Ti5As2S (space group Pbam, #55), P-on-S substitution (P(S)), site fraction 1/4 by DFT (PBEsol) → density of states within about 0.4 eV of the Fermi energy 0.738 states/eV per atom
MgHf2C (space group R-3m), Si substituting for C, 1 in 13 by r²SCAN+SOC → density of states within about 0.4 eV of the Fermi energy 0.440 states/eV per atom
ordered Zr0.5Ti0.5Se2 (space group P2/m, #10), As-on-Se substitution (As(Se)) (next to 1 Ti and 2 Zr), site fraction 1/16 by DFT (LDA) → density of states within about 0.4 eV of the Fermi energy 0.280 states/eV per atom
LaPt2Zn2 (space group I4/mmm, #139), Au-on-Zn substitution (Au(Zn)), site fraction 1/10 by vdW-DF3-opt1 → density of states within about 0.4 eV of the Fermi energy 0.454 states/eV per atom